First-principles data

Calculations on FeNi2 [P2/m] with r²SCAN yield a DOS within ~0.2 eV of EF of 0.746 states/eV per atom, a spin polarisation in the vicinity of the Fermi level of -64.98 % and a highest spin magnetic moment among all atomic sites of 2.942 μB. With r²SCAN, we obtain for a (112̄0)-oriented rhombohedral RuPdSi₄ surface [R3̄m] (8.1 Å slab) a DOS within ~0.2 eV of EF of 0.408 states/eV per atom. Calculations on tetragonal KFe₂As₂ [I4/mmm] with r²SCAN yield a DOS within ~0.2 eV of EF of 0.569 states/eV per atom, a spin polarisation in the vicinity of the Fermi level of -17.11 % and a highest spin magnetic moment among all atomic sites of 1.394 μB. With GGA-PBE, we obtain for a (100)-oriented orthorhombic Nb₂GeSe surface [Imm2] (5.2 Å slab) a DOS within ~0.2 eV of EF of 1.122 states/eV per atom. With GGA-PBE, we obtain for a (101̄0)-oriented NiAs-type VP surface (10.7 Å slab) a DOS within ~0.2 eV of EF of 0.887 states/eV per atom. Calculations on a (001)-oriented monoclinic Ni₃Sn₂Sb₂ surface [C2/m] (10.2 Å slab) with r²SCAN yield a DOS within ~0.2 eV of EF of 0.414 states/eV per atom. With GGA-PBE, we obtain for a film with its surfaces parallel to the (010) planes of TiSi (thickness of about 12 Å, with substitution of the outermost Ti by V) a DOS within ~0.2 eV of EF of 0.798 states/eV per atom. With LDA, we obtain for a (101) film of TiSb2 (about 11 Å thick, with Pb for the outermost Sb) a DOS within ~0.2 eV of EF of 0.670 states/eV per atom.